First-principles data

Calculations on Ca₃Au₇Si₄ [#12] with r²SCAN yield a product of resistivity and electron mean free path along the least favourable axis of 40.4 ×10⁻¹⁶ Ω m².
With r²SCAN, we obtain for LaAgZn₂ [#63] a product of resistivity and electron mean free path along the least favourable axis of 19.0 ×10⁻¹⁶ Ω m².
With r²SCAN, we obtain for VPd6Zn [P4/mmm] a product of resistivity and electron mean free path along the least favourable axis of 28.5 ×10⁻¹⁶ Ω m².
Calculations on Mg₃Rh₄Sb [#166] with r²SCAN yield a product of resistivity and electron mean free path along the least favourable axis of 22.2 ×10⁻¹⁶ Ω m².